Calculated properties

Calculations on YTi2N3 (I4/mmm) (+2% biaxial strain in the (001) plane, other dimensions held) with DFT (r2SCAN) yield an average nearest-neighbor distance ⟨dNN⟩ of 2.100 Å, a shortest Y–neighbor distance in the first coordination shell of 2.302 Å and a longest Y–neighbour distance in the first coordination sphere of 2.356 Å.

With DFT (r2SCAN), we obtain for 1T-palladium diselenide (P-3m1) (shear strain of +2.4% between the [0001] and [1-100] directions) an average nearest-neighbor distance ⟨dNN⟩ of 2.526 Å, a shortest Pd–neighbor distance in the first coordination shell of 2.526 Å and a longest Pd–neighbour distance in the first coordination sphere of 2.528 Å.

Calculations on Bi2VAsO8 (I-4) (on the lattice of Y2VAsO8) with DFT (r2SCAN) yield an average nearest-neighbor distance ⟨dNN⟩ of 1.814 Å and an average distance from the Bi site to its 8 nearest neighbors of 2.380 Å.

With DFT (r2SCAN), we obtain for Ta5Ag3 (C2/m) ((010) biaxial strain, ε∥ = +1.6%, ε⊥ = 0) an average nearest-neighbor distance ⟨dNN⟩ of 2.726 Å, a shortest Ta–neighbor distance in the first coordination shell of 2.668 Å and a longest Ta–neighbour distance in the first coordination sphere of 3.480 Å.

Calculations on Li2HgSnS2Te2 (C2) (shear strain of +5.4% between the [010] and [001] directions) with hybrid DFT (HSE06) yield an average nearest-neighbor distance ⟨dNN⟩ of 2.543 Å, a shortest Li–neighbor distance in the first coordination shell of 2.418 Å and a longest Li–neighbour distance in the first coordination sphere of 2.813 Å.

With r2SCAN+D3(BJ), we obtain for C2H2N4O12 (P21/c) (+2.4% biaxial strain in the (010) plane, other dimensions held) an average nearest-neighbor distance ⟨dNN⟩ of 1.214 Å, a shortest O–neighbor distance in the first coordination shell of 1.188 Å and a longest O–neighbour distance in the first coordination sphere of 1.479 Å.

With DFT-PBEsol, we obtain for Ir4Pt5 (I4/mmm) (constrained to the Co4Pt5 lattice) an average nearest-neighbor distance ⟨dNN⟩ of 2.630 Å and an average distance from the Ir site to its 12 nearest neighbors of 2.650 Å.

With DFT-PBEsol, we obtain for LuNi6Se8 (Fm-3m) (constrained to the LuCu6Se8 lattice) an average nearest-neighbor distance ⟨dNN⟩ of 2.423 Å and an average distance from the Ni site to its 4 nearest neighbors of 2.390 Å.

Calculations on Cs2NbBr6 (C2/m) (constrained to the Tl2NbBr6 lattice) with DFT (r2SCAN) yield an average nearest-neighbor distance ⟨dNN⟩ of 2.810 Å and an average distance from the Cs site to its 5 nearest neighbors of 3.674 Å.

Calculations on Ru3Pt5 (Cmmm) (constrained to the Ru3Ni5 lattice) with DFT (r2SCAN) yield an average nearest-neighbor distance ⟨dNN⟩ of 2.529 Å and an average distance from the Pt site to its 12 nearest neighbors of 2.550 Å.

With HSE06+D3, we obtain for PS2 (C2/m) (on the lattice of AsS2) an average nearest-neighbor distance ⟨dNN⟩ of 2.067 Å and a mean first-shell distance ⟨R⟩ for the P site of 2.073 Å.

Calculations on YPd2 (Fd-3m) with DFT (r2SCAN) (remark: doubtful: two programs disagree under PBEsol) yield an average nearest-neighbor distance ⟨dNN⟩ of 2.863 Å, a unit cell dimension a of 7.657 Å and an average distance from the Y site to its 16 nearest neighbors of 3.210 Å.

Calculations on Hg3ZnS2Te2 (P3m1) ((0001) biaxial strain, ε∥ = +2.4%, ε⊥ = 0) with DFT (r2SCAN) yield an average nearest-neighbor distance ⟨dNN⟩ of 2.588 Å, a shortest Te–neighbor distance in the first coordination shell of 2.708 Å and a longest Te–neighbour distance in the first coordination sphere of 2.851 Å.

Calculations on scheelite-type calcium molybdate (I41/a) (shear strain of +6.75% between the [110] and [001] directions) with hybrid DFT (HSE06) yield an average nearest-neighbor distance ⟨dNN⟩ of 1.868 Å, a shortest Mo–neighbor distance in the first coordination shell of 1.760 Å and a longest Mo–neighbour distance in the first coordination sphere of 1.770 Å.

With DFT-PBEsol, we obtain for Hg4ZnSeTe4 (Cm) (constrained to the Cd4ZnSeTe4 lattice) an average nearest-neighbor distance ⟨dNN⟩ of 2.667 Å and an average distance from the Hg site to its 4 nearest neighbors of 2.776 Å.

Calculations on TiVO4 (I-4m2) (on the lattice of TiNbO4) with DFT (r2SCAN) yield an average nearest-neighbor distance ⟨dNN⟩ of 1.981 Å and an average distance from the V site to its 6 nearest neighbors of 1.987 Å.

Calculations on CrRuIr2 (P4/mmm) (constrained to the NbRuIr2 lattice) with DFT (r2SCAN) (remark: doubtful) yield an average nearest-neighbor distance ⟨dNN⟩ of 2.747 Å and an average distance from the Cr site to its 12 nearest neighbors of 2.753 Å.

Calculations on Ba3Ca2Nb4O15 (P3m1) (constrained to the Ba3Sr2Nb4O15 lattice) with hybrid DFT (HSE06) yield an average nearest-neighbor distance ⟨dNN⟩ of 2.056 Å.

Calculations on CaAu5Ga2 (Immm) (on the lattice of CaAu5Si2) with DFT (r2SCAN) yield an average nearest-neighbor distance ⟨dNN⟩ of 2.541 Å and an average distance from the Ga site to its 7 nearest neighbors of 2.644 Å.

With DFT (r2SCAN), we obtain for NbCr2InB4 (Pmmm) (constrained to the VCr2InB4 lattice) an average nearest-neighbor distance ⟨dNN⟩ of 1.994 Å and an average distance from the Nb site to its 12 nearest neighbors of 2.340 Å.

With DFT-PBEsol, we obtain for Hg2CdO3 (Cmc21) (constrained to the Hg2ZnO3 lattice) an average nearest-neighbor distance ⟨dNN⟩ of 2.162 Å and an average distance from the Cd site to its 4 nearest neighbors of 2.166 Å.

Calculations on ScInPbCl6 (P312) (+1.5% axial strain along [0001] at fixed cross-section) with hybrid DFT (HSE06) yield an average nearest-neighbor distance ⟨dNN⟩ of 2.636 Å, a shortest Sc–neighbor distance in the first coordination shell of 2.507 Å and a longest Sc–neighbour distance in the first coordination sphere of 2.507 Å.

Calculations on Rb4HgP2 (R-3m) (on the lattice of K4HgP2) with DFT (r2SCAN) yield an average nearest-neighbor distance ⟨dNN⟩ of 2.920 Å and a mean first-shell distance ⟨R⟩ for the Rb site of 3.644 Å.

With DFT (r2SCAN), we obtain for moganite (silica) (shear strain of +1.5% between the [010] and [001] directions) an average nearest-neighbor distance ⟨dNN⟩ of 1.612 Å, a shortest Si–neighbor distance in the first coordination shell of 1.611 Å and a longest Si–neighbour distance in the first coordination sphere of 1.622 Å.

Calculations on ZrSnPt2Se8 (P1) (+2% biaxial strain in the (001) plane, other dimensions held) with r2SCAN+rVV10 yield an average nearest-neighbor distance ⟨dNN⟩ of 2.562 Å, a shortest Zr–neighbor distance in the first coordination shell of 2.608 Å and a longest Zr–neighbour distance in the first coordination sphere of 2.804 Å.

Calculations on SnCd3SeTe3 (Amm2) (shear strain of +4.5% between the [100] and [010] directions) with hybrid DFT (HSE06) yield an average nearest-neighbor distance ⟨dNN⟩ of 2.809 Å, a shortest Cd–neighbor distance in the first coordination shell of 2.696 Å and a longest Cd–neighbour distance in the first coordination sphere of 2.988 Å.

With DFT-PBEsol, we obtain for Ba3Ag2Bi4 (C2/m) (on the lattice of Ba3Ag2Sb4) (remark: doubtful: a control may not isolate what it is meant to, or may not be quite as described) an average nearest-neighbor distance ⟨dNN⟩ of 3.056 Å and an average distance from the Bi site to its 3 nearest neighbors of 3.012 Å.

Calculations on PtCo3Al (Imm2) (constrained to the PtCu3Al lattice) with DFT-PBEsol yield an average nearest-neighbor distance ⟨dNN⟩ of 2.465 Å and an average distance from the Co site to its 12 nearest neighbors of 2.588 Å.

Calculations on Fe3CoNi8 (Cmmm) ((001) biaxial strain, ε∥ = +1.5%, ε⊥ = 0) with DFT-PBEsol yield an average nearest-neighbor distance ⟨dNN⟩ of 2.481 Å, a shortest Fe–neighbor distance in the first coordination shell of 2.475 Å and a longest Fe–neighbour distance in the first coordination sphere of 2.500 Å.

Calculations on NbPt (Pmma) (+4.5% shear strain between [001] and [100]) with DFT (r2SCAN) yield an average nearest-neighbor distance ⟨dNN⟩ of 2.781 Å, a shortest Pt–neighbor distance in the first coordination shell of 2.781 Å and a longest Pt–neighbour distance in the first coordination sphere of 2.958 Å.

With DFT (r2SCAN), we obtain for YIn3N4 (Pm-3m) (constrained to the ScIn3N4 lattice) an average nearest-neighbor distance ⟨dNN⟩ of 2.315 Å and an average distance from the Y site to its 6 nearest neighbors of 2.315 Å.

Calculations on PtSe5SF2 (P1) (constrained to the NiSe5SF2 lattice) with r2SCAN+rVV10 yield an average nearest-neighbor distance ⟨dNN⟩ of 2.164 Å and an average distance from the Pt site to its 2 nearest neighbors of 1.984 Å.